DFT results

Within r2SCAN+rVV10, single hafnium atom on free-standing monolayer 1H-MoS2 with O in place of both S atoms of one column (at its adsorption site) (remark: the atom pulls one of the sheet's from its place) is found to have a net Bader charge of Hf of 1.78 e, a site-projected moment of Hf (Hirshfeld scheme) of 0.00 μ_B, a total magnetisation of 0.0 μ_B, a distance of closest approach between Hf and O atoms of 1.80 Å, a distance of closest approach between Hf and S atoms of 2.61 Å and a distance of closest approach between Hf and Mo atoms of 2.76 Å.
Within r2SCAN, N on O's site next to Zr on Hf's site in monoclinic HfO2 (space group P21/c) (charge -1, on the O site with 4 Hf at 2.14 to 2.25 Å, atom: Hf with 6 O at 2.06 to 2.26 Å and 1 N at 2.12 Å, 2.1 Å from the defect) is found to have a ground-state q_Bader(Hf) of 2.60 e and a Bader charge difference Δq of Hf (defective minus pristine crystal) of -0.05 e.
A Hf atom (in C7H14HfN3; bonded to 3 N and 5 C, and to O of the surface) of the adsorbed product of the step O-Hf(C5H5)(NMe2)2* + N2H4 → O-Hf(C5H5)(NMe2)(NHNH2)* + HNMe2 (earlier: HfCp(NMe2)3 binds at O-H and loses NMe2 as HNMe2) on OH-terminated α-cristobalite SiO2(101) bearing 4.9 single Si–OH groups per square nanometer (surface concentration Γ = 0.61 nm⁻²) was studied in r2SCAN on r2SCAN+rVV10 geometries (remark: the product may have lower forms), where its ground-state partial charge on Hf from Bader analysis equals 2.37 e, its atoms-in-molecules (AIM) charge on Hf with the core vacancy present and its charge counted equals 2.37 e and its Bader electrons gained by the adsorbate upon core-hole creation (overestimates the charge transfer) equals 0.21.
individual Hf atom on a free-standing 1H-WSe2 monolayer in which O occupies one Se site of the upper Se plane (adsorption from the upper side, relaxed) was studied in r2SCAN+rVV10, where its net Bader charge of Hf equals 1.54 e, its site-projected moment of Hf (Hirshfeld scheme) equals 0.57 μ_B, its total magnetisation equals 2 μ_B, its distance of closest approach between Hf and O atoms equals 1.90 Å, its distance of closest approach between Hf and Se atoms equals 2.63 Å and its distance of closest approach between Hf and W atoms equals 2.65 Å.
Within r2SCAN, Hf on Mo's site in Mo2N (space group I41/amd) is found to have a Hf Bader charge of 1.63 e, a Hf site moment, m(Hf) of 0 μ_B, a defect relaxation volume of 4.0 Å³ and a shortest hafnium-nitrogen distance of 2.13 Å.
A Hf atom (bonded to 6 O at 2.02 to 2.34 Å and 1 C at 2.23 Å; bonded to the added C; 3.1 Å into the monoclinic HfO2(010) from the electrode's outer plane) at C on O's site (1.5 Å outside the electrode's outer plane) in a stack of monoclinic HfO2(010) between W(110) electrodes with 5.6 more O per nm² was studied in r2SCAN (remark: one small model of the interface), where its Bader partial charge q of hafnium (ground state) equals 2.60 e and its increase in electron population on the core-hole atom from states within about 1 eV of the Fermi energy equals 0.37.
Within r2SCAN, a Hf atom (bonded to 6 O at 1.95 to 2.50 Å and 1 N at 2.31 Å; bonded to the added O; 2.4 Å into the amorphous HfO2 from the electrode's outer plane) at interstitial O (1.9 Å into the amorphous HfO2 from the electrode's outer plane) in a stack of a-HfO2 between two TiN(001) contacts (remark: one small model of the interface; the stack has a lower, rebuilt form; includes a wider rearrangement of the stack; atoms move off their sites) is found to have a Bader partial charge q of hafnium (ground state) of 2.66 e and an increase in electron population on the core-hole atom from states within about 1 eV of the Fermi energy of 0.47.
Hf on Al's site next to Mg on Al's site in rhombohedral LaAlO3 (space group R-3c) (charge 0, atom: Hf with 6 O at 1.98 to 2.03 Å, part of the defect) was studied in r2SCAN, where its ground-state q_Bader(Hf) equals 2.52 e.
Within r2SCAN on r2SCAN+rVV10 geometries, a Hf atom (bonded to 4 O, and to Ru of the surface) of intact adsorbed Hf(OiPr)4 on pristine ruthenium (0001) substrate (surface concentration Γ = 0.63 nm⁻²) is found to have a ground-state partial charge on Hf from Bader analysis of 2.29 e, an atoms-in-molecules (AIM) charge on Hf with the core vacancy present and its charge counted of 2.13 e and a Bader electrons gained by the adsorbate upon core-hole creation (overestimates the charge transfer) of 0.98.